Ir (1 0 0) (space group Fm3̄m, No. 225), unreconstructed
functional: LDA on rescaled PBEsol geometries
remark: not checked against measurements
E_surf: 3.45 J/m2

the aqueous cleavage of the Ge-Ge bond of GeH2(GeH3)-GeH3 (a cluster model of germanium) by water (helped by ethylenediamine), 3 further explicit waters, etchant at 1 mol/L, direct path with no adduct
functional: ωB97M-V/C-PCM//B3LYP-D4
remark: this method missed its lab check
ΔGRC relative to isolated reactants (T = 25 °C): 39.1 kJ/mol
Gibbs free energy change from the separated reactants to the bond-cleaved intermediate bearing a new group on the central atom at 25 °C: 110.1 kJ/mol
ΔG‡(TS2, H transfer) measured from the separated reactants at 25 °C: 131.7 kJ/mol
Gibbs free energy change from the separated reactants to the product complex at 25 °C: 49.7 kJ/mol

Sb adatom on free-standing 1H-MoSe₂ monolayer with a MoSe_6 vacancy, one Mo removed with all six nearest Se, where it lands
functional: r²SCAN+rVV10
remark: this method missed its lab check
perpendicular distance from the mid-plane of the sheet: 0.00 Å

gaseous WCpH, name: (cyclopentadienyl)hydridotungsten
functional: B2GP-PLYP-D3(BJ)//ωB97X-D3(BJ)
E_elec(S = 2) − E_elec(S = 1): 0.43 eV

Si dangling bond with two C back-bonds and one N back-bond near the nitridated SiO₂/4H-SiC(112̄0) interface, 0.6 Å into the 4H-SiC from interface 1, total charge 0, reaction: Si• + NH3 → Si-NH2 + H
functional: LC-ωPBE
remark: one path at one site in one model; the bonds that change differ from those named; not checked against measurements
initial-state energy, EIS, with the lone neutral dangling bond and NH₃ in the gas phase as the energy zero: -0.34 eV
transition-state energy relative to the isolated neutral dangling bond and gas-phase NH₃: 1.04 eV
energy of the final state with respect to the neutral dangling bond plus free NH₃: 0.50 eV

first transition state in the aqueous cleavage of the Si-O bond of Si(CH3)(OH)2-OSiH3 (a cluster model of a low-k organosilicate) by HF with HCl, 3 further explicit waters, etchant at 1 mol/L, its parts already together, associative path; at this point: Si-F forms and 2 H transfers
functional: ωB97M-V/SMD//B3LYP-D4
Si–O(leaving group) Wiberg bond index: 0.74
charge of the central Si in Knizia's intrinsic atomic orbital scheme: 1.81 e
IAO charge q(O) of the leaving atom: -1.01 e
Wiberg bond index of the forming Si–F bond: 0.21

InGaZnO₄ (space group P2/m, No. 10), Vac_Ga–Vac_O center, Ga and Zn ordered in rows, charge 0, spin 1/2, on the O site with 2 Ga and 2 Zn at a mean 1.99 Å, about C1 symmetry, nucleus: Ga with 5 O at 1.88 to 2.12 Å, 3.86 Å from the atom with the most spin
functional: PBEsol on HSE06 geometries
⁶⁹Ga quadrupolar coupling constant CQ: 13.2 MHz
spin-up minus spin-down electron count in the atom's Voronoi cell: 0.001 electrons

aqueous oxidation of the Ge-H bond of GeH(GeH3)2-H (a cluster model of germanium) by peracetic acid with HF, 3 further explicit waters, etchant at 1 mol/L, its parts already together, one-step oxidation
functional: PBE0-D3(BJ)/SMD//B3LYP-D4
remark: this method missed its lab check; B3LYP-D4 and ωB97M-V disagree, so the saddle may be misplaced; ωB97M-V's barriers for Ge and SiGe are far above those from measured etch rates
Gibbs energy of activation at 25 °C taken as the largest increase from the reactants or any preceding minimum: 91.7 kJ/mol
lg(k/s⁻¹) per bond from Eyring theory at 25 °C and c(preassociated etchant) = 1 mol/L: -3.3

amorphous Si₃N₄ with surface densities of 4.3 NH₂ and 4.3 NH per nm², reaction Mo(PhEt)2 → Mo(PhEt)* + PhEt (Mo(PhEt)2 = bis(ethylbenzene)molybdenum) at a full inhibitor layer of butanal (bound by butanal → C4H8O*; 0.9 per nm²), 1.16 nm² cell, gas at 10 Pa
functional: transition-state theory on r²SCAN+rVV10
remark: not checked against measurements; crowded by its periodic images; from a constrained structure, not a true saddle; its edge-sharing tetrahedra may be unusually reactive; one patch of a glass that a learned potential made; the slab has a lower form; with estimated vibrations
activation energy for reaction out of the adsorbed state from the Arrhenius equation at 250 °C: 1.53 eV
log10 of the frequency factor for reaction of the adsorbed molecule in s⁻¹ at 250 °C: 11.1
log10 of the first-order rate constant for reaction of the adsorbed species, in s⁻¹, at 250 °C: -3.6

a-In–Ga–Zn–O with cation ratio In:Ga:Zn = 1:1:2, O atom (neighbours Zn at 1.98 Å (which has 4 O), Zn at 2.00 Å (4 O), In at 2.17 Å (6 O), In at 2.22 Å (6 O); 4.87 Å from the defect) at interstitial H (charge 0; as H on metal; nearest metals Zn at 1.7 Å, Zn at 2.0 Å, Ga at 2.6 Å, Ga at 3.3 Å and In at 3.3 Å)
functional: LAK on r²SCAN geometries
remark: a learned potential made the glass; the structure isn't a minimum in HSE06; this form is never the stable one in HSE06
oxygen-17 isotropic hyperfine coupling (HFC): -14.0 MHz
¹⁷O hyperfine coupling Axx (smallest-magnitude principal value): -3.6 MHz
intermediate-magnitude principal component of the oxygen-17 hyperfine interaction: -3.7 MHz
largest-magnitude ¹⁷O A-tensor principal component: -34.7 MHz

pre-reaction complex of the gas-phase oxidative addition RhCl(PF₃) + HI → RhHClI(PF₃), triplet
functional: PBE0-D3(BJ)//ωB97X-D3(BJ)
remark: not checked against measurements
ΔH_298 with respect to the isolated reactants: -54.4 kJ/mol

gaseous Co(NMe2)⁻, quartet, anion of: (dimethylamido)cobalt
functional: ωB97M-V//ωB97X-D3(BJ)
remark: the doublet is spin-contaminated, so the true gap may differ much
E_elec(S = 1/2) − E_elec(S = 3/2): 0.47 eV

Si substituting for Co at the coincidence interface of Si-terminated CoSi2(111) with N-terminated WC-type TaN(0001), substituting for Co 1.0 Å from the interface plane, one antisite atom per 0.86 nm², matched at 7:12 surface cells, rotated by 10.9°, TaN strained by -2.2% and -2.2%
functional: r2SCAN meta-GGA
remark: not checked against measurements; an idealized interface, with no sites tried inside the TaN; a lower structure may exist; the clean interface may be only metastable
energy change on moving the solute from a substitutional site in bulk CoSi₂ to the segregation site: -1.04 eV

amorphous HfO₂ with 6.7 OH/nm² after adsorption of 6.7 HCl/nm², 1.20 nm² cell
functional: r²SCAN+rVV10
remark: a rebuilt layer, which a real surface needn't reach; one patch of a glass that a learned potential made
vacuum-level shift ΔE_vac from the unmodified surface, with the slab-interior potential as reference: 1.58 eV

gaseous SbH2(SMe), name: dihydrido(methanethiolato)antimony
functional: ωB97M-V//ωB97X-D3(BJ)
remark: not checked against measurements
vertical ionization energy: 8.93 eV
adiabatic IP: 8.53 eV
adiabatic electron affinity EA_ad: 0.29 eV
vertical detachment energy of the anion: 1.08 eV

the reaction CH3NH* → CH3N* + H* on Ru(0001)
functional: harmonic transition-state theory on optB88-vdW//rev-vdW-DF2
remark: the same calculation in rev-vdW-DF2 missed its lab check on barriers
log₁₀ of the forward rate constant kf (s⁻¹) at 200 °C: 7.4
log₁₀ of the forward rate constant kf (s⁻¹) at 300 °C: 8.4
log₁₀ of the forward rate constant kf (s⁻¹) at 400 °C: 9.1
lg(k_rev/s⁻¹) at 300 °C, site-normalised, unit coverages: 0.2

a free-standing (111) film of 3 cation layers cut from polar orthorhombic (Pca21) Hf0.5Zr0.5O2, polar axis c, Hf and Zr in alternate planes, bare
functional: r²SCAN on r²SCAN+rVV10 geometries
remark: not checked against measurements
polymorph energy of the bulk from which the slab was cut, measured from the monoclinic (P21/c) bulk: 54.6 meV per cation
vacuum level difference between the polar faces (positive minus negative): -0.88 eV

bond scission of adsorbed CCHCHC(O)CHC that gives CCHCHCCHC* and O* on rhodium (111)
functional: harmonic transition-state theory on rev-vdW-DF2
remark: this method missed its lab check on barriers
log₁₀ of the forward rate constant kf (s⁻¹) at 200 °C: 4.0
log₁₀ of the forward rate constant kf (s⁻¹) at 300 °C: 5.6
log₁₀ of the forward rate constant kf (s⁻¹) at 400 °C: 6.7
lg(k_rev/s⁻¹) at 300 °C, site-normalised, unit coverages: 2.3

the reaction Pt(CO)* → Pt* + CO* on Si-terminated PtSi(011) (axes b < a < c)
functional: harmonic transition-state theory on r²SCAN+rVV10//rev-vdW-DF2
remark: the same calculation in rev-vdW-DF2 missed its lab check on barriers
log₁₀ of the forward rate constant kf (s⁻¹) at 200 °C: -4.5
log₁₀ of the forward rate constant kf (s⁻¹) at 300 °C: -1.5
log₁₀ of the forward rate constant kf (s⁻¹) at 400 °C: 0.6
lg(k_rev/s⁻¹) at 300 °C, site-normalised, unit coverages: 11.5

rutile GeO₂, S_O defect, neutral, averaged over directions
functional: r²SCAN + T-matrix and Boltzmann transport
remark: this method missed its lab check
κL at 300 K with 1 × 10¹⁷ defects/cm³: 53.5 W m⁻¹ K⁻¹
κph (T = 300 K, n_def = 1 × 10¹⁸ cm⁻³): 53.3 W m⁻¹ K⁻¹
κL at 300 K with 1 × 10¹⁹ defects/cm³: 51.6 W m⁻¹ K⁻¹
κ_latt(300 K) at a defect concentration of 1×10²⁰ cm⁻³: 41.8 W m⁻¹ K⁻¹
phonon heat conductivity for 1 × 10²¹ defects per cubic centimeter at 300 K: 20.8 W m⁻¹ K⁻¹

P42/nmc-phase HfO₂ whose cation sites are 12.5% Nb and whose anion sites are 6.25% N, stress-free, one quasi-random Hf28Nb4O60N4 cell
functional: HSE06 on r²SCAN+rVV10 geometries
remark: not checked against measurements
computed bandgap energy (counting any defect levels): 4.41 eV

neutral Li atom interacting with a neutral Fe atom in vacuum, lowest electronic state found, relative to the separate atoms
functional: scalar-relativistic r²SCAN
remark: not checked against measurements
potential energy of interaction with the atoms 0.07 Å apart: 9739.1 eV
potential energy of interaction with the atoms 0.1 Å apart: 5734.4 eV
potential energy of interaction with the atoms 0.125 Å apart: 4027.8 eV
potential energy of interaction with the atoms 0.15 Å apart: 2968.8 eV
potential energy of interaction with the atoms 0.2 Å apart: 1744.4 eV
potential energy of interaction with the atoms 0.25 Å apart: 1085.9 eV

gaseous Ga(NEtMe)2, name: bis(ethylmethylamido)gallium
functional: ωB97X-D3(BJ)
shortest Ga–N bond length (central atom to ligand): 1.851 Å
longest Ga(center)–N(ligand) distance: 1.862 Å
angle N-Ga-N: 115 °

N-decorated O vacancy near the interface of amorphous HfO₂ on amorphous In₃GaZn₂O₈, 0.0 Å into the amorphous HfO2 from interface 2
functional: r2SCAN meta-GGA
remark: one site in one model; the glass itself may hold the carrier; includes a wider rearrangement of the stack; the same calculation in HSE06 missed its lab check
(+4/+3) charge transition level above the VBM of amorphous In₃GaZn₂O₈: 0.28 eV
(+3/+2) charge transition level above the VBM of amorphous In₃GaZn₂O₈: 0.43 eV
(+2/-1) charge transition level above the VBM of amorphous In₃GaZn₂O₈: 1.11 eV

InAs (space group F4̄3m, No. 216), C_As at the (111) intrinsic stacking fault, charge -1
functional: PBEsol on rescaled r²SCAN geometries (VASP)
remark: not checked against measurements; uncertain by about 0.005 eV from the potential step across the fault
dopant segregation energy at the site closest to the fault plane, taken from the side of the polar fault with the lower dopant energy, negative values meaning segregation is favored: 0.037 eV
dopant segregation energy at the most favorable site near the fault, taken from the side of the polar fault with the lower dopant energy, negative values meaning segregation is favored: 0.011 eV

bare tungsten(110), reaction HfCp(NMe2)3 → C11H22HfN3* + H* (by C-H scission; HfCp(NMe2)3 = (cyclopentadienyl)tris(dimethylamido)hafnium) at a full inhibitor layer of trimethylamine (bound by NMe3 → C3H8N* + ½ H2; 3.4 per nm²), 1.48 nm² cell, gas at 10 Pa
functional: transition-state theory on optB88-vdW//r²SCAN+rVV10
remark: not checked against measurements; the inhibitors move aside, over an unknown barrier; with estimated vibrations
activation energy for reaction out of the adsorbed state from the Arrhenius equation at 250 °C: 1.51 eV
log10 of the first-order rate constant for reaction of the adsorbed species, in s⁻¹, at 250 °C: -6.3
log10 of the reactive uptake coefficient at 250 °C: -18.1

Al(CH₃)ClF(ads) → AlClF(ads) + CH₃(ads) on γ-TiAl(110) with Al termination
functional: rev-vdW-DF2
remark: this method missed its lab check
Ea from the adsorbed reactant: 0.60 eV
energy of the activated complex relative to the reactant in the gas phase: -1.21 eV

BN (space group F-43m), Ni on B's site
functional: HSE06 hybrid DFT
remark: less sure for a partly filled d or f shell; the host's gap may be too narrow; this method missed its lab check
donor level (+1/0) above Ev: 0.16 eV
donor level (+1/0) below Ec: 5.63 eV
acceptor level (0/-1) above Ev: 2.74 eV
acceptor level (0/-1) below Ec: 3.05 eV
double acceptor level (-1/-2) above Ev: 5.12 eV
double acceptor level (-1/-2) below Ec: 0.67 eV

[Al(C₃H₂O₄)(OH)(H₂O)₃](aq), octahedral, singlet, ligand bound by 2 carboxyl O; ligand, in any protonation state: malonate
functional: B3LYP-D4/C-PCM with 12 explicit outer waters
average Al–O bond distance for coordinated carboxy groups: 1.880 Å
mean Al–OH bond distance: 1.819 Å
⟨r(Al–OH2)⟩: 1.963 Å
number of hydrogen bonds donated to outer-sphere water molecules: 7
number of hydrogen bonds accepted from outer-sphere water molecules: 6

alpha-quartz SiO₂ (space group P3₂21, No. 154), Be_Si defect, net spin 0 μB at charge 0 and 1 μB at charge -1
functional: HSE06 + one-dimensional multiphonon theory
remark: the spin is unsure; a lower electronic state was found; one vibration describes it poorly; from an extrapolated curve; such values missed their lab check badly, and real capture can be far faster
direct NMP electron capture cross section, 300 K, charge state 0: 5.2e-18 cm²
direct NMP electron capture cross section, 150 K, charge state 0: 5.6e-18 cm²
direct NMP electron capture cross section, 450 K, charge state 0: 5e-18 cm²
direct multiphonon electron capture coefficient at 300 K for the defect in charge state 0: 8.6e-11 cm³/s
thermal activation energy of σn near 300 K, electron capture at q = 0: 0.00 eV

In-Zn-O in the amorphous phase (In:Zn at. ratio 2:1), O atom (bonded to 1 In and 3 Zn; 2.05 Å from the defect) at interstitial H (charge +1; as a hydroxyl; nearest metals Zn at 2.4 Å, Zn at 2.5 Å, In at 2.6 Å, In at 2.7 Å and In at 2.9 Å)
functional: HSE06 on r²SCAN geometries
remark: such values missed their lab check; a learned potential made the glass
C_Q (e²qQ/h) of ¹⁷O: -2.73 MHz

amorphous In-Ga oxide (In:Ga = 1:5), Ga atom (bonded to 5 O; 3.99 Å from the defect) at an O vacancy (charge 0; the missing O was bonded to 3 Ga; nearest metals Ga at 1.4 Å, Ga at 1.5 Å, Ga at 2.3 Å, Ga at 2.7 Å and Ga at 3.4 Å)
functional: r2SCAN meta-GGA
remark: not checked against measurements; a learned potential made the glass; includes a lasting rearrangement of the glass; with the core hole its sign may differ
initial-state ΔBE(Ga 1s) vs. the Ga mean in the defect-free film: -0.42 eV
change in the atom's initial-state Ga 1s binding energy on introducing the defect: 0.00 eV